Simulation summary

PBEsol gives Pd3Ag2Pb [Cmmm] a Debye characteristic temperature from elastic data of 250.7 K. r2SCAN predicts that Co1 Cu2 Sn4 [C2/m] has a Debye characteristic temperature from elastic data of 302.6 K. HSE06 gives Ba1 Ca1 La1 Sr1 Te4 [P2/m] a Debye characteristic temperature from elastic data of 208.9 K. PET-OMAD-S (machine-learned potential) predicts that Re2GaC [C2/m] has a Debye characteristic temperature from elastic data of 334.3 K.